compound  symmetry  method  reflectance at 450 nm [%]  reflectance at 550 nm [%]  reflectance at 633 nm [%]  reflectance at 650 nm [%]
orthorhombic La₂AgAu₃  Imm2  DFT (r2SCAN)  47  53  53  54